DFT results

Compound	Space group	System	experimental value	Functional	Remark	Result
Nb2CuCS2	P3m1	-1.5% biaxial strain in the (11-20) plane, other dimensions held	-	DFT-PBEsol	without LO-TO splitting	ω_max(Γ) 671 cm^-1
rhombohedral intermetallic IrPd	R-3m	-	-	HISS	-	mean atomic volume 14 Å³/atom
Na2In3Br5	C2/m	-	-	DFT-r2SCAN	doubtful	conduction-band effective mass 0.41 mₑ
NiWSe4	P2/c	-	-	DFT-PBEsol	without LO-TO splitting	ω_max(Γ) 264 cm^-1
rhombohedral intermetallic Hf3ZrNi2Ga6	R3m	-	-	DFT-PBEsol	-	density of states within about 0.4 eV of the Fermi energy 0.753 states/eV per atom; modulus of rigidity (Hill average) 82.02 GPa; VRH Young's modulus 207.0 GPa; highest zone-center phonon frequency of the computed cell 305.6 cm^-1; formation energy referenced to the R-3m phases of Hf2NiGa3 and Zr2NiGa3 0.442 meV per atom; Poisson's ratio (Voigt–Reuss–Hill average) 0.262
rhombohedral ordered ZnS0.75Te0.25	R3m	-4.5% strain applied along the [0001] axis	-	DFT-r2SCAN	-	mean atomic volume 21 Å³/atom
HfZrGe2O8	Cm	at 20 GPa	-	DFT-PBEsol	without LO-TO splitting	ω_max(Γ) 872 cm^-1
orthorhombic intermetallic LaCo2PtAl2	Cccm	-	-	PET-OMat-S (machine-learned potential)	-	Debye characteristic temperature from elastic data 365.8 K
rhombohedral ordered Ga0.8Al0.2As	R3m	-	Ga0.8Al0.2As (alloy, F-43m): band gap 1.7 eV (film, host layers of quantum well solar cell)	DFT-HSE06	-	calculated direct band gap 1.546 eV
orthorhombic intermetallic LaScNiCu	Amm2	-	-	DFT (LDA)	doubtful	average band velocity magnitude at EF 2.866 10⁵ m/s
rhombohedral potassium indium copper phosphide (KIn2Cu3P2)	R-3m	-	-	DFT-r2SCAN	without LO-TO splitting	ω_max(Γ) 350 cm^-1
monoclinic intermetallic ZrTiV4Mo6	C2/m	-	-	DFT-r2SCAN	-	mean atomic volume 15 Å³/atom